DFT results

With ωB97X-D3(BJ), we obtain for the gas-phase TS connecting the reactants WCl5 and Si(NH2)4 with the products W(NH2)Cl4 and SiCl(NH2)3 (doublet path; second reactant: a molecular model of an amino group; surface modeled: silicon nitride) (remark: another of the model's groups binds in the highest saddle, which may lie too low) a r(Si–Cl) for the bond being formed of 2.44 Å and a Mayer bond index for the forming Si-Cl bond of 0.59.